Calculated properties

Formula; Case; Functional; Remark; E_vac − E_VBM [eV]
BiInSe3; sheet; PBEsol+D3; doubtful; 5.68
ordered In0.5Ga0.5S; 2D sheet; PBE; doubtful; 6.25
InGaSSe; 2D sheet; MS2; doubtful; 6.52
CuTe2Cl; sheet; revPBE+D3(BJ); -; 4.86
Sn2ZrPtS4Se4; 2D sheet, uniaxial strain of +3% in the sheet plane, transverse to the shortest primitive vector; LAK; -; 6.29
SnCdSSe; 2D sheet; PBEsol; -; 4.34
MgCdCl4; sheet, +0.75% biaxial strain in its plane; revPBE+D3(BJ); -; 7.88
AlNbAs2Br2; 2D sheet, biaxial in-plane strain ε = +1.6%; r2SCAN; doubtful; 5.84
ZrPtS2Se2; 2D sheet, uniaxial strain of +4.5% parallel to the shortest primitive vector; HSE06@PBE; doubtful; 6.29
WSSe; 2D sheet, biaxial in-plane strain ε = +0.75%; PBEsol; doubtful; 5.85
ZrHf2S6; 2D sheet; PBEsol; -; 6.33
As4P3Br3; sheet, +1.2% uniaxial strain along a shortest lattice vector; PBE; doubtful; 5.40